Computed values

cubic GaAs, vacancy–C complex (Va$_{\mathrm{As}}$–C$_{\mathrm{As}}$), charge -1, spin 1/2, about C1 symmetry, nucleus: Ga with 3 As at 2.50 to 2.61 Å and 1 Ga at 2.84 Å, 3.56 Å from the atom with the most spin / DD-PBE0 on HSE06 geometries (remark: this charge is never the stable one) / net spin within the atom's Voronoi cell: 0.047 electrons